S2N2 (P21/c): theory against experiment

Density. Calculations give 2.3 g/cm³ with r²SCAN+D4, 2.1 g/cm³ with HSE06+D3, 2.35 g/cm³ with rev-vdW-DF2 and 2.17 g/cm³ with DFT-r2SCAN. In the lab it is 2.24 g/cm³ (monoclinic, 291 K), 2.2 g/cm³ (monoclinic), 2.3 g/cm³ (polythiazyl (SN)x, single crystal) and 2.22 g/cm³.

Formation energy. Calculations give 0.736 eV/atom with HSE06+D3, 0.65 eV/atom with rev-vdW-DF2, 0.79 eV/atom with the RPA on formation and cohesion (on r²SCAN's orbitals), 0.698 eV/atom with r²SCAN+D4 and 0.732 eV/atom with DFT-r2SCAN. Measurements give 460 kJ/mol for S4N4, or 0.596 eV/atom (formation enthalpy, monoclinic, 298 K) and 460.2 kJ/mol for S4N4, or 0.5962 eV/atom (formation enthalpy).